Calculated properties

Ge (Fd-3m) with Sb on 1.56% of the Ge sites (6.8×10²⁰ cm⁻³), periodic array of neutral dopants, at the undoped r2SCAN lattice, no spin-orbit coupling, conduction band edge taken at L
functional: DFT (r2SCAN)
remark: the same calculation in HSE06 missed its lab check
optical bandgap increase with EF raised rigidly in the undoped host bands to give the same electron count: 0.504 eV
optical mass for the same number of electrons added to the frozen bands of the undoped host: 0.167 m_e
unscreened plasma frequency ħω_p (rigid-band model of the undoped host, same electron density): 2.37 eV

phosphorus-doped germanium (Fd-3m) with a substitutional dopant concentration of 2.0×10²⁰ cm⁻³ (0.463 at.%), neutral dopants in a periodic supercell, undoped r2SCAN lattice parameters, without SOC, CBM taken at L
functional: TASK on r2SCAN geometries
remark: the same calculation in HSE06 missed its lab check
optical bandgap increase with EF raised rigidly in the undoped host bands to give the same electron count: 0.299 eV
optical mass for the same number of electrons added to the frozen bands of the undoped host: 0.140 m_e
unscreened plasma frequency ħω_p (rigid-band model of the undoped host, same electron density): 1.41 eV

SiF₃N(CH₃)₂ adsorbed on the Co/Si-terminated CoSi(100) surface
functional: detailed balance with unit sticking on rev-vdW-DF2
remark: this method missed its lab check on binding energies
log₁₀ of the desorption rate coefficient in s⁻¹ at 200 °C: 9.5
log₁₀ of the desorption rate coefficient in s⁻¹ at 300 °C: 11.0
log₁₀ of the desorption rate coefficient in s⁻¹ at 400 °C: 12.0

the gas-phase dissociative electron attachment e⁻ + ScBr2(NH2) → ScBr(NH2) + Br⁻
functional: r2SCAN-D4//ωB97X-D3(BJ)
remark: not checked against measurements
0 K thermochemical threshold energy: 1.47 eV

InGaZnO₄ in the amorphous state, O atom (of a hydroxyl; neighbours Ga at 1.89 Å (which has 4 O), Zn at 2.14 Å (4 O), Zn at 2.43 Å (4 O); H at 0.980 Å; 0.98 Å from the defect) at interstitial H (charge -1; as a hydroxyl; nearest metals Ga at 2.3 Å, Ga at 2.4 Å, Ga at 2.7 Å, Zn at 2.7 Å and Zn at 2.7 Å)
functional: DFT (r2SCAN)
remark: not checked against measurements; a learned potential made the glass; the structure isn't a minimum in HSE06; it may ionize in a larger cell; metals trap two of the electrons, and in HSE06 such forms are almost never as stable as charge +1; includes a lasting rearrangement of the glass; without the cell's charged background, about 0.2 eV higher per unit of positive charge; with the core hole its sign may differ
O 1s BE shift (initial state only) vs. mean O BE of the defect-free film: 0.96 eV
initial-state ΔBE(O 1s) vs. the same atom without the defect: 1.02 eV

clean Ru(0001), reaction C6H13S* → C6H12 + SH* at a full inhibitor layer of hexanethiol (bound by HexSH → C6H13S* + ½ H2; 5.7 per nm²), A = 1.57 nm² per cell
functional: r2SCAN+rVV10
remark: this method missed its lab check on layers' densities and losses; other bonds change too
energy change of reaction, with the gaseous product released from the surface: 1.92 eV
product desorption energy: 0.55 eV

third transition state in the aqueous cleavage of the Sn-O bond of Sn(OH)3-OSi(OH)3 (a cluster model of a silicate of Sn) by H2O2 (keeping its O-O bond), 3 further explicit waters, etchant at 1 mol/L, a path on which the metal first binds the new group; at this point: Sn-O breaks
functional: ωB97M-V/SMD//B3LYP-D4
WBI of the Sn–O bond to the leaving group: 0.06
IAO partial charge of the central Sn: 1.96 e
q_IAO(leaving O): -0.90 e

breakdown of CH₂CCCHCHCHCC already adsorbed on Al/Ir-terminated IrAl(110) into CH₂CCCHCHCH* and C2*
functional: harmonic transition-state theory on RPBE//rev-vdW-DF2
log10 of the forward rate constant in s⁻¹ at 200 °C: -0.5
log10 of the forward rate constant in s⁻¹ at 300 °C: 1.8
log10 of the forward rate constant in s⁻¹ at 400 °C: 3.4
log10(k_rev/s⁻¹) at 300 °C, per site at unit coverages: 2.7

the reaction SiI3CH3* → SiI2CH3* + I* on Si-terminated hexagonal MoSi2(10-11)
functional: harmonic transition-state theory on optB88-vdW//rev-vdW-DF2
remark: the same calculation in rev-vdW-DF2 missed its lab check on barriers; the surface itself rearranges
log10 of the forward rate constant in s⁻¹ at 200 °C: 9.0
log10 of the forward rate constant in s⁻¹ at 300 °C: 9.6
log10 of the forward rate constant in s⁻¹ at 400 °C: 10.0
log10(k_rev/s⁻¹) at 300 °C, per site at unit coverages: -0.9
log10 of the reaction probability per gas-surface collision at 300 °C: -1.0

hydroxyl-covered monoclinic HfO₂(1̄11) with OH densities of 2.3 nm⁻² (terminal) and 2.3 nm⁻² (bridging), surface Hf atom (bonded to 6 O, and to Ru of the adsorbate; 1.9 Å below the adsorbate-free surface's top heavy atom) beside the adsorbed product of the step O-H* + RuCp2 → O-Ru(C5H5)* + CpH, coverage = 0.76/nm2
functional: PBEsol ΔSCF on r2SCAN+rVV10 geometries
remark: its lab check passed, but had no case like this; the product may have lower forms; less sure for a transition metal in a compound
Hf 4f7/2 BE shift from the substrate signal: -0.30 eV

reaction Si(SiH₃)(g) → Si(g) + SiH₃(g)
functional: CCSD(T)//ωB97X-D3(BJ)
remark: not checked against measurements
bond dissociation energy at 0 K: 2.47 eV

a-SiOC (9 at.% C, H-free, Si₄₂C₁₀O₆₄ supercell), one N2 molecule, bottleneck geometry for a single cell: centre to nearest atom of the empty glass 2.82 Å, ring composition 12 Si, 1 C and 11 O, shortest guest–glass separation N···O 2.90 Å
functional: transition-state theory on r2SCAN+rVV10
remark: not checked against measurements; the glass is a bond-switching model; for the intact gas, which may also react with the glass; the top is approximate, as no saddle converged; uncertain by an order of magnitude or more; a real film may be far more permeable
log₁₀ gas permeability in mol·m/(m²·s·Pa), that cell, dilute limit, 25 °C: -13.2
log₁₀ gas permeability in mol·m/(m²·s·Pa), that cell, dilute limit, 200 °C: -13.5
log₁₀ gas permeability in mol·m/(m²·s·Pa), that cell, dilute limit, 400 °C: -13.6
log₁₀ gas permeability in mol·m/(m²·s·Pa), that cell, dilute limit, 900 °C: -13.6

polar o-phase HfO₂ with Si replacing 6.25% of the cations plane by plane, in adjacent cation planes normal to its b axis, fully relaxed Hf₃₀Si₂O₆₄ supercell
functional: r2SCAN+rVV10
remark: not checked against measurements
calculated E_gap (counting any defect levels): 4.94 eV

gaseous Ti(NMe2)3(OCH2CF3)
functional: PBE0-D3(BJ)
total dipole moment: 2.23 D
orbital energy of the HOMO: -6.16 eV
calculated E_gap (HOMO-LUMO): 5.59 eV
ZPE: 767.6 kJ mol⁻¹
standard molar entropy S°_m(298 K): 650 J/(mol K)
ω of the strongest IR band (harmonic): 2975 cm-1

tetragonal HfSiO₄ (space group I4₁/amd), hafnium vacancy, charge -3, spin 1/2, about Cs symmetry, nucleus: Si with 4 O at 1.60 to 1.69 Å, 1.69 Å from the atom with the most spin
functional: r2SCAN on HSE06 geometries
remark: this charge is never the stable one; the isotropic part lacks core polarization
Si-29 contact hyperfine constant: 33.0 MHz
anisotropic part b of the silicon-29 hyperfine interaction (where A∥ = a + 2b): -0.84 MHz

GeBr + Br channel of gas-phase GeBr₂ dissociation
functional: PBE0-D3(BJ)//ωB97X-D3(BJ)
remark: not checked against measurements
bond dissociation energy at 0 K: 3.46 eV

orthorhombic YCoAl₂ (space group Cmcm), structure optimized with r2SCAN, axes chosen so that b > c > a
functional: HSE06 + Boltzmann transport with a constant mean free path
remark: not checked against measurements
transverse orbital magnetoresistance ratio averaged over three axes for field times mean free path of 100 T nm: 1.7 %
transverse orbital magnetoresistance ratio averaged over three axes for field times mean free path of 1000 T nm: 35 %
longitudinal orbital magnetoresistance Δρ/ρ at Bℓ = 100 T nm, averaged over three axes: 0.43 %
longitudinal orbital magnetoresistance Δρ/ρ at Bℓ = 1000 T nm, averaged over three axes: 13 %

H-decorated O vacancy near the interface of amorphous SiO₂ on amorphous InGaZnO₄ (interface model 2), 2.3 Å deep in a-InGaZnO₄, measured from interface 1
functional: DFT (r2SCAN)
remark: one site in one model; the defect moves or rebonds away from this site; an unsure charge correction; a lower structure may be missing; the passivant doesn't stay bonded at the defect; a nearby site is lower; a lower state of another sort isn't counted; includes a wider rearrangement of the stack; not checked against measurements
ΔE_pass relative to H₂ molecules, EF at mid-gap of a-InGaZnO₄ (negative = exothermic): -1.24 eV

α-cristobalite SiO₂(101) slab bearing 4.9 single silanols (≡Si-OH) per square nanometer of surface, band of the bend of OH bonded to Si (the lower in wavenumber of 2 such; one mode per cell) at the reacting site after the step O-H* + SiH3(NiPr2) → O-SiH3* + HNiPr2, in-plane cell area of 1.6 nm²
functional: DFT-PBEsol
remark: not checked against measurements; the product may have lower forms; less sure, as it couples to atoms that were held
infrared band strength per cell for out-of-plane polarisation: 4.0 km/mol

wurtzite Al0.75Sc0.25N with Ca on 8.33% of the cation sites and Zr on 8.33% of the cation sites, stress-free, one quasi-random Al28Sc12Zr4Ca4N48 cell
functional: DFT (LDA)
remark: the same calculation in r2SCAN+rVV10 missed its lab check
ε∞,⊥: 5.67
electronic contribution-only relative permittivity ε∞,33, 3 ∥ c: 5.98

bare Si(100), with buckled dimers (p(2×2)), C atom (in CH3In; bonded to 3 H and In) of reacted InMe3 (split into CH3In (on Si) and 2 × CH3 (on Si)), coverage 0.85 per nm²
functional: HSE06 ΔSCF on r2SCAN+rVV10 geometries
remark: not checked against measurements; other products may be lower
C 1s BE shift relative to C coordinated to 3 H and one In in trimethylindium (TMI) vapor: -0.76 eV

amorphous InGaZnO_x (In/Ga/Zn molar ratio 2/1/1), O atom (bonded to 3 In and 1 Zn; 3.05 Å from the defect) at interstitial H (charge +1; as a hydroxyl; nearest metals Zn at 2.5 Å, In at 2.6 Å, In at 2.7 Å, In at 2.9 Å and In at 3.2 Å)
functional: DFT (r2SCAN)
remark: such values missed their lab check; a learned potential made the glass
¹⁷O NMR quadrupolar coupling parameter C_Q: -2.28 MHz
ηQ: 0.58

amorphous InGaZnO_x (In/Ga/Zn molar ratio 2/3/1), O atom (bonded to 2 In, 1 Ga and 1 Zn; 3.24 Å from the defect) at an O vacancy (charge 0; the missing O was bonded to 2 In and 1 Ga; nearest metals In at 2.2 Å, In at 2.3 Å, Ga at 2.9 Å, In at 3.0 Å and Zn at 3.4 Å)
functional: DFT (r2SCAN)
remark: such values missed their lab check; a learned potential made the glass; it may ionize in a larger cell
¹⁷O NMR quadrupolar coupling parameter C_Q: -2.97 MHz
ηQ: 0.39

adsorbed indium cluster of 6 atoms on clean MgO(100), minimum-energy configuration found, non-reacted with the surface
functional: DFT-PBEsol
remark: the same calculation in r2SCAN+rVV10 missed its lab check
Eb/n relative to isolated adatoms (positive = attractive): 1.24 eV
energy required to detach a single atom from the cluster onto the bare surface as an isolated adatom: 1.71 eV
binding energy per atom relative to free atoms (positive = bound): 2.00 eV
dissociation energy into adsorbed 4-atom and 2-atom clusters: 1.29 eV
dissociation energy into adsorbed 3-atom and 3-atom clusters: 2.31 eV

NbS(g) + e⁻ → Nb⁻(g) + S(g)
functional: PBE0-D3(BJ)//ωB97X-D3(BJ)
remark: not checked against measurements; an atom's spin-orbit lowering may be too small
0 K thermochemical threshold energy: 4.78 eV

amorphous Si₃N₄ with 4.3 NH₂ and 4.3 NH per 100 Å² of surface, MoO2Br2 adsorbed on a full inhibitor layer of acetylacetone (enol) (bound by Hacac + NH2* → C5H7O2* + NH3; 3.4 per nm²), less one molecule per cell,, cell footprint 1.16 nm², gas pressure set to 10 Pa
functional: transition-state theory on optB88-vdW//r2SCAN+rVV10
remark: not checked against measurements; one patch of a glass that a learned potential made; the slab has a lower form; with estimated vibrations
log10 θeq of the intact molecule at 400 °C, neglecting reactions: -5.6

gaseous MgCp2, name: bis(cyclopentadienyl)magnesium
functional: binary-encounter-Bethe (BEB) theory on Hartree-Fock orbitals with an ωB97M-V threshold
remark: not checked against measurements
total electron-impact ionization cross section at 10 eV: 1.11 Å²
total electron-impact ionization cross section at 12 eV: 2.73 Å²
total electron-impact ionization cross section at 15 eV: 5.00 Å²
total electron-impact ionization cross section at 20 eV: 9.93 Å²
total electron-impact ionization cross section at 30 eV: 17.2 Å²
total electron-impact ionization cross section at 50 eV: 23.1 Å²

adlayer of N(CH₃)₂ on the Si termination of CoSi₂(111), in-plane cell area 1.12 nm²
functional: rev-vdW-DF2
remark: not checked against measurements
mean formation energy per adsorbate at 0.9 per nm², referenced to CH₄(g), NH₃(g) and H₂(g): 0.95 eV
mean formation energy per adsorbate at 1.8 per nm², referenced to CH₄(g), NH₃(g) and H₂(g): 1.00 eV
mean formation energy per adsorbate at 2.7 per nm², referenced to CH₄(g), NH₃(g) and H₂(g): 1.04 eV
mean formation energy per adsorbate at 3.6 per nm², referenced to CH₄(g), NH₃(g) and H₂(g): 1.08 eV
mean formation energy per adsorbate at 4.5 per nm², referenced to CH₄(g), NH₃(g) and H₂(g): 1.23 eV
mean formation energy per adsorbate at 5.4 per nm², referenced to CH₄(g), NH₃(g) and H₂(g): 1.45 eV

rutile TiO₂ (space group P4₂/mnm), fluorine substituting for oxygen, charge 0, spin 1/2, about Cs symmetry, nucleus: O with 3 Ti at 1.88 to 1.98 Å, 1.98 Å from the atom with the most spin
functional: DD-PBE0 on HSE06 geometries
¹⁷O isotropic hyperfine coupling constant: 6.70 MHz
¹⁷O anisotropic HFCC A_aniso (A∥ = A_iso + 2A_aniso): -3.60 MHz
Voronoi atomic spin population ρ: 0.018 electrons

pair of neutral P and As atoms in vacuum, lowest state found, E(AB) − E(A) − E(B)
functional: scalar-relativistic PBE0
remark: not checked against measurements
interatomic potential at 1.1 Å: 52.73 eV
interatomic potential at 1.2 Å: 33.29 eV
interatomic potential at 1.3 Å: 19.73 eV
interatomic potential at 1.4 Å: 10.44 eV
interatomic potential at 1.5 Å: 4.254 eV
interatomic potential at 1.6 Å: 0.292 eV

the gas-phase dissociative electron attachment e⁻ + HfEtCl → HfCl⁻ + C2H5
functional: PBE0-D3(BJ)//ωB97X-D3(BJ)
remark: not checked against measurements; the spin-orbit correction may lower a closed shell slightly too much
0 K thermochemical threshold energy: 2.34 eV

reaction 9 Cu(dmap)2(g) + 22 Al(CH3)3(g) → Cu9Al4(s) + 18 Al(dmap)(CH3)2(g) + 30 CH3(g), dmap: 1-dimethylamino-2-propoxide
functional: r2SCAN+rVV10//rev-vdW-DF2
remark: this method missed its lab check, putting depositions too far uphill
reaction energy without zero-point or thermal corrections: 1.80 eV
reaction Gibbs energy at 200 °C with all gaseous species at partial pressures of 1 bar: -9.00 eV
reaction Gibbs energy at 300 °C with all gaseous species at partial pressures of 1 bar: -10.86 eV
reaction Gibbs energy at 400 °C with all gaseous species at partial pressures of 1 bar: -12.69 eV